| formula | space group | case | theory | remark | result |
|---|---|---|---|---|---|
| TiO$_{2}$/GeO$_{2}$ superlattice (rutile phase, (100) stacking) | - | 1 and 1 cation planes in turn, stress-free, space group Cmmm, the ideal rutile cell's axes | DFT-PBEsol | the same calculation in PBEsol on the r2SCAN+rVV10 structure missed its lab check | clamped-ion permittivity ε$_{∞}$,a 5.53; b-axis optical permittivity 5.53; high-frequency dielectric constant along c 6.78 |
| cyclo[CH(SiI$_{2}$)CHCHCHCH]* → Cp(ads) + SiI$_{2}$* on the Si-terminated (10$\bar{1}$2) surface of TaSi$_{2}$ | - | - | harmonic transition-state theory on r2SCAN+rVV10//rev-vdW-DF2 | the same calculation in rev-vdW-DF2 missed its lab check on barriers | log10 of the forward rate constant in s⁻¹ at 200 °C 2.3; log10 of the forward rate constant in s⁻¹ at 300 °C 4.3; log10 of the forward rate constant in s⁻¹ at 400 °C 5.7; log10 of the reverse rate constant in s⁻¹ at 300 °C, per site at unit coverages 6.4 |
| amorphous TiO2 with 4.1 OH per nm² | - | reaction O-H* + MoCl5 → O-MoCl4* + HCl at a full inhibitor layer of ethanol (bound by EtOH + OH* → C2H5O* + H2O; 4.1 per nm²), less one molecule per cell,, 1.46 nm² cell | optB88-vdW//r2SCAN+rVV10 | not checked against measurements; from a constrained structure, not a true saddle; one patch of a glass that a learned potential made; the products lie above the transition state | transition-state energy relative to the separated reactants -0.52 eV; transition-state destabilization by the inhibitor (positive if raised), inhibited minus uninhibited surface at their respective best sites 0.38 eV |
| amorphous SiBCN containing 8 atomic percent hydrogen (modeled as Si$_{28}$B$_{24}$N$_{54}$C$_{8}$H$_{10}$) | - | reaction Si-N + HF → Si-F + H-N of one molecule with one Si-N bond, for a single 1.86 Å bond selected for its low transition-state energy, attacked Si coordinated by 3 N and 1 C, leaving N by 3 Si at 107° and 119° to that bond | r2SCAN+rVV10 | the glass is a bond-switching model; this glass's gap and easiest reactions may be those of defects; the attacked bond doesn't fully break | zero-point vibrational energy (ZPVE) correction to the saddle-point energy relative to the free molecule and the gas-free glass -0.02 eV; reaction-energy zero-point correction ΔZPE (free gas and pristine glass as reference) 0.13 eV |
| reaction Ru(dmpd)2* + O* → Ru(CH3C(CH)CHC(CH2)CH3)(dmpd)* + OH* on Ru(0001) | - | dmpd: 2,4-dimethylpentadienyl | rev-vdW-DF2 | a lower path, on which other bonds change too, may exist | C–H distance in the transition state, breaking bond 1.36 Å; length of the forming H-O bond in the transition state 1.28 Å; abs(ν$_{imag}$) at the TS, rigid slab 1403 1/cm; net adsorbate charge at the transition state from Bader analysis -0.69 e; zero-point energy correction to the forward activation energy -0.17 eV |
| hydroxylated monoclinic HfO$_{2}$($\bar{1}$11) surface (2.3 terminal OH/nm², 2.3 bridging OH/nm²) | - | surface Hf atom (bonded to 6 O, and to O of the adsorbate; 1.5 Å below the adsorbate-free surface's top heavy atom) beside intact adsorbed AlMe2(OiPr), 0.76 nm⁻² coverage | PBEsol ΔSCF on r2SCAN+rVV10 geometries | its lab check passed, but had no case like this; less sure for a transition metal in a compound | E$_{B}$(Hf 4f7/2) − E$_{B}$(substrate Hf 4f7/2) 0.13 eV |
| quartz (SiO$_{2}$) | P3$_{2}$21 | arsenic at the silicon position adjacent to an interstitial fluorine atom (As$_\text{Si}$–F$_\text{i}$), charge 0, atom: O with 1 Si at 1.65 Å and 1 As at 1.73 Å, 1.7 Å from the defect | DFT-r2SCAN | - | net Bader charge on O in the ground state -1.34 e; O Bader charge variation ΔQ with respect to the perfect lattice 0.28 e |
| O vacancy near the interface of SiO$_{2}$ on the (0001) and (000-1) faces of 4H-SiC | - | 3.5 Å into the amorphous SiO2 from interface 1, the Si face, (0001), of 4H-SiC against SiO2, total charge 0, reaction: Si-Si + H2 → Si-H + H-Si | HISS | one path at one site in one model; not checked against measurements | energy of the reaction-path starting point relative to the neutral site and H$_{2}$ at infinite separation 0.08 eV; E$_{TS}$ relative to neutral site + H$_{2}$(g) 2.07 eV; energy of the final state with respect to the neutral site plus free H$_{2}$ -1.30 eV |
| initially bare Ge(100), with buckled dimers (p(2×2)), after adsorbing 6.3 Cl per nm² | - | 1.28 nm² cell | HSE06//r2SCAN+rVV10 | r2SCAN+rVV10 missed its lab check on level shifts | vacuum-referenced valence-band maximum (VBM) of the slab -6.66 eV; LUMO energy of the slab with respect to the vacuum level -4.92 eV |
| monoclinic ZrO2 | P21/c | Cl on O's site next to a vacancy of O, charge -2, spin 1/2, on the O site with 4 Zr at a mean 2.21 Å and the O site with 3 Zr at a mean 2.09 Å, about C1 symmetry, nucleus: Zr with 7 O at 2.06 to 2.25 Å, 3.44 Å from the atom with the most spin | r2SCAN on HSE06 geometries | hardly checked against measurements for such a metal; the orbital term is left out, and may be large; the isotropic part lacks core polarization; in a test radical the isotropic part was over 25% off the all-electron value | b(⁹¹Zr) (axial hf coupling, A∥ = a + 2b) 0.33 MHz |
| orthorhombic CaSi | Cmcm | randomly placed Ca vacancies, c = 6.2/100 per lattice site, or 12% relative to Ca sites only | DFT-PBEsol | - | typical d$_{NN}$(Ca–Ca) 3.54 Å; typical shortest Ca–Si distance for each Ca atom 3.02 Å; typical d$_{NN}$(Si–Si) 2.40 Å |
| short-circuited Al(111)/wurtzite Al$_{0.67}$Sc$_{0.33}$N(0001)/Al(111) capacitor | - | 8 cation planes thick, ordered alloy with zigzag chains of the rarer cation, fcc Al strained to fit the film, abrupt single-domain model, with 1/3 N added for each outermost cation at its top interface, polarized toward the top interface | PBEsol with a finer k-mesh on r2SCAN+rVV10 geometries | the same calculation in HSE06 missed its lab check; an electrode reconstructed | E$_{C}$ − E$_{F}$ at the interface that the polarisation points away from 0.62 eV; electron Schottky barrier height with polarization pointing toward the interface 0.62 eV; p-type Schottky barrier with polarisation pointing away from the interface 2.20 eV; p-type Schottky barrier with polarisation pointing towards the interface 2.20 eV |
| the gas-phase dissociative ionization e⁻ + SF6 → SF5 + F⁺ + 2 e⁻ | - | - | CCSD(T)//ωB97X-D3(BJ) | not checked against measurements | thermochemical onset at 0 K 21.80 eV |
| the gas-phase abstraction Ir(acac)(CO)2 + OH → Ir(CH3C(O)CHC(CH2)O)(CO)2 + H2O | - | acac: acetylacetonate | ωB97X-D3(BJ) | - | Δ‡S at 298 K and 1 bar (doublet PES, referenced to separated reactants) -130.3 J/(mol K); zero-point energy correction to the activation enthalpy from separated reactants (doublet pathway) -5.9 kJ/mol |
| aqueous cleavage of the Si-O bond of Si(OH)3-OH by NH2OH (by its O) | - | 3 additional explicit water molecules, 1 M etchant, associative mechanism | ωB97M-V/C-PCM//B3LYP-D4 | this method missed its lab check | ΔG of the reactant complex vs. separated reactants (25 °C) 25.5 kJ/mol; ΔG$_{TS1}$ relative to the sum of the isolated reactants (Si–O bond making, T = 25 °C) 53.3 kJ/mol; ΔG of the first intermediate (adduct) vs. separated reactants at 25 °C 40.7 kJ/mol; free energy of the hydrogen-transfer transition state TS2 with respect to the isolated reactants at 25 °C 77.7 kJ/mol; ΔG(separated reactants → adduct Int2) at 25 °C 71.6 kJ/mol; ΔG of the product complex vs. separated reactants (25 °C) 27.1 kJ/mol |
| a-InGaZnO (In:Ga:Zn = 1:1:4) | - | O atom (bonded to 1 In and 4 Zn; to 1 In and 3 Zn without the defect; 3.88 Å from the defect) at interstitial H (charge -1; as a hydroxyl; nearest metals Zn at 2.2 Å, Zn at 2.3 Å, In at 2.5 Å, Zn at 2.7 Å and Zn at 2.9 Å) | DFT-r2SCAN | not checked against measurements; a learned potential made the glass; metals trap two of the electrons, and in HSE06 such forms are almost never as stable as charge +1; includes a lasting rearrangement of the glass; without the cell's charged background, about 0.2 eV higher per unit of positive charge; with the core hole its sign may differ | O 1s binding energy shift without final-state effects, relative to the O average in the defect-free film 0.35 eV; initial-state contribution to the O 1s binding energy shift, referenced to the same atom with no defect present -0.20 eV |
| clean C54-TiSi$_{2}$(001) | - | reaction C5H13O2Si* → C3H7* + C2H6O2Si* at a full inhibitor layer of trimethoxy(propyl)silane (bound by Si(nPr)(OMe)3 → SiC5H13O2* + CH3O*; 1.3 per nm²), surface cell area 1.57 nm² | transition-state theory on r2SCAN+rVV10 | this method missed its lab check on layers' densities and losses; other bonds change too; the products may lie far above their lowest places; the slab has a lower form | decadic logarithm of the reverse reaction rate constant, k in s⁻¹, at 250 °C 4.3 |
| Cu | Fm-3m | Ar migration by the interstitial mechanism, at rest Ar takes a site of Cu and pushes that atom out | PBEsol on rescaled r2SCAN geometries | not checked against measurements; the small cell strains the interstitial, raising its energy; the small cell strains the saddle, raising its energy; reaching this path from the most stable site may cost more | 3D migration energy barrier E$_{m}$ without zero-point correction 0.29 eV; 3D diffusion barrier with r2SCAN zero-point correction 0.30 eV |
| Mo(C$_{6}$H$_{6}$)$_{2}$/β-Si$_{3}$N$_{4}$(0001) adsorption system with site densities of 6.0 per nm² for NH$_{2}$ and 6.0 per nm² for NH | - | undissociated, 0.67 molecules/nm² | rev-vdW-DF2//r2SCAN+rVV10 | not checked against measurements | ΔE$_{ads}$ (negative means binding) -0.52 eV |
| cluster of 6 W atoms on a MoS$_{2}$ monolayer | - | lowest total energy among the structures sampled, no cluster-surface reaction | rev-vdW-DF2 | the same calculation in r2SCAN+rVV10 missed its lab check; rests on an intact structure that is metastable against reacting with the surface | cluster binding energy per atom vs. separated adatoms on the surface (positive = bound) 3.48 eV; E_(N−1) + E$_{1}$ − E$_{N}$ (adsorbed clusters and isolated adatom) 4.91 eV; formation energy per metal atom (reference: bulk metal) 2.96 eV; binding energy per atom relative to free atoms (positive = bound) 5.77 eV; dissociation energy into adsorbed 3-atom and 3-atom clusters 7.34 eV |
| platinum substituting for a single silicon atom 3.1 Å beneath the nickel-terminated (100) surface of delta-Ni$_{2}$Si | - | cell edges b₀ < a₀ < c₀ | RPBE on rescaled rev-vdW-DF2 geometries | the same calculation in rev-vdW-DF2 missed its lab check on pure metals; the clean slab may be magnetic; a whole plane shifted sideways, so it may depend on the slab's size | Pt_Si defect formation energy with chemical potentials from solid Pt and solid Si 1.84 eV |
| chlorine substituting for oxygen in amorphous indium gallium zinc oxide (In:Ga:Zn = 3:1:1) | - | O site with Zn–O = 2.07 Å and In–O = 2.12, 2.16, 2.22 Å before defect formation, E$_{F}$ = E$_{CBM}$, chemical potentials from ½Cl$_{2}$ and ½O$_{2}$ | DD-PBE0 | a learned potential made the glass; not checked against measurements; one site in one model; the ion has left its site, so it's more like an interstitial near a neutral vacancy | formation energy of the defect in the -1 charge state 3.88 eV |
| a-InGaZnO (In:Ga:Zn = 1:2:1) | - | In atom (neighbours O at 2.05, 2.13, 2.15, 2.17, 2.23 and 2.63 Å; nearest metal Ga at 3.12 Å; 3.2 Å from the defect) at interstitial H (charge 0; as H on metal; nearest metals Zn at 1.8 Å, Ga at 2.2 Å, In at 3.2 Å, In at 3.3 Å and Ga at 3.3 Å) | HSE06 on r2SCAN geometries | a learned potential made the glass; the structure isn't a minimum in HSE06; this method's Ga and In couplings were 30 to 70% too small in two measured radicals; the isotropic part lacks core polarization; this form is never the stable one in HSE06 | isotropic part of the ¹¹⁵In hyperfine tensor -18.9 MHz; ¹¹⁵In A-tensor principal value (smallest by absolute value) -18.5 MHz; A$_{mid}$(¹¹⁵In) (hyperfine principal value of intermediate magnitude) -18.7 MHz; ¹¹⁵In hyperfine coupling tensor principal component (largest in magnitude) -19.4 MHz |
| gaseous PEt3 | - | name: triethylphosphine | binary-encounter-Bethe (BEB) theory on Hartree-Fock orbitals with an ωB97M-V threshold | not checked against measurements | total electron-impact ionization cross section at 10 eV 0.490 Å²; total electron-impact ionization cross section at 12 eV 1.11 Å²; total electron-impact ionization cross section at 15 eV 2.85 Å²; total electron-impact ionization cross section at 20 eV 7.29 Å²; total electron-impact ionization cross section at 30 eV 13.9 Å²; total electron-impact ionization cross section at 50 eV 19.2 Å² |